{"formula": "IrPt3Ge4", "sg": "P21/m", "xc": "r2SCAN", "shear modulus [GPa]": 70, "Young's modulus [GPa]": 186}
{"formula": "thorium pyrophosphate", "sg": "P212121", "xc": "HSE06", "calculated band gap [eV]": 7.23}
{"formula": "Ca2Y2Bi3", "sg": "R-3m", "xc": "r2SCAN+rVV10", "largest atomic moment [μB]": 0.06, "magnetisation [T]": 0.05}
{"formula": "AcInO3", "sg": "R3c", "xc": "r2SCAN", "formation energy [eV/atom]": -2.77}
{"formula": "tetragonal strontium titanate", "case": "Al incorporated on the Ti sublattice", "xc": "the study of a defect (r2SCAN, against HSE06's band edges)", "defect's formation energy in mid-gap, under the growth that favours it [eV]": -0.23}
{"formula": "Sb7Te", "sg": "R-3m", "xc": "r2SCAN+rVV10", "bulk modulus [GPa]": 26}
{"formula": "CuAlGeSiP4", "sg": "I-4", "xc": "r2SCAN", "formation energy [eV/atom]": -0.35}
{"formula": "Cu6BC5N2", "sg": "P3m1", "xc": "r2SCAN+rVV10", "shear modulus [GPa]": 95, "Young's modulus [GPa]": 234}